DFT results

When Ti4NiCu in P4/mmm is calculated with DFT (r2SCAN), the lowest optical-branch frequency at the BZ center (negative for an imaginary mode) is 113.6 cm-1.
When Zn₄S₂SeTe in Cm is calculated with DFT (r2SCAN), the effective mass of electrons is 0.17 mₑ.
We ran hybrid DFT (HSE06) on Cs3RbTlBr5 in P1 (remark: doubtful) and found that its hole effective mass mh* harmonically averaged over directions is 1.808 mₑ.
We ran HSE03 on BeGePAs in I2₁2₁2₁ and found that its bulk modulus B0 is 84 GPa.
We ran DFT (LDA) on SnZrSe₃Te in P3m1 and found that its ΔHf is -0.74 eV per atom.
We ran SCAN on CdPd₅As in P4/mmm and found that its average volume per atom is 15.9 A^3/atom.
We ran DFT-PBEsol on InGa₂AlP₂As₂ in Cm and found that its lowest optical-branch frequency at the BZ center (negative for an imaginary mode) is 51.58 cm-1.
We ran PBE0 on K₂AgCuTe₂ in P-6m2 and found that its theoretical bandgap is 2.02 eV.